{"compound": "Al17O21N3", "space_group": "P1, triclinic", "method": "G₀W₀@r2SCAN", "smallest direct quasiparticle gap from G0W0 on top of r2SCAN [eV]": 7.29, "r2SCAN-based G0W0 direct–fundamental gap difference [eV]": 0.02}
{"compound": "PdSiS3", "space_group": "Pbam, orthorhombic", "system": "start: r²SCAN", "method": "G₀W₀@r2SCAN", "smallest direct quasiparticle gap from G0W0 on top of r2SCAN [eV]": 2.61, "r2SCAN-based G0W0 direct–fundamental gap difference [eV]": 0.19}
{"compound": "Li6ZnV3O3H6F23", "space_group": "R3, rhombohedral", "method": "G₀W₀@r2SCAN", "smallest direct quasiparticle gap from G0W0 on top of r2SCAN [eV]": 8.37, "r2SCAN-based G0W0 direct–fundamental gap difference [eV]": 0.00}
{"compound": "LiSrP", "space_group": "P6_3/mmc, hexagonal", "system": "start: r²SCAN", "method": "G₀W₀@r2SCAN", "smallest direct quasiparticle gap from G0W0 on top of r2SCAN [eV]": 2.60, "r2SCAN-based G0W0 direct–fundamental gap difference [eV]": 0.06}